Simulation summary

| crystal | space group | case | functional | result |
|---|---|---|---|---|
| BaRu2AsP | I4mm | - | BLYP | electronic density of states near the Fermi level (within about 0.2 eV) 0.355 states/eV per atom |
| ordered Ga₀.₇₅Al₀.₁₂₅In₀.₁₂₅As₀.₈₇₅Sb₀.₁₂₅ | #8 | uniaxial [001] strain of -0.5% | GGA-PBEsol | E_strain 0.201 meV/atom; uniaxial stress (tension positive) -0.497 GPa |
| Ca2Au2Cu3 | C2/m | -1.2% uniaxial strain along [001] | GGA-PBEsol | volume per atom 18 Å³ per atom |
| PbSn₄O₉ | #5 | - | GGA-PBEsol | conduction-band effective mass 1.65 m_e |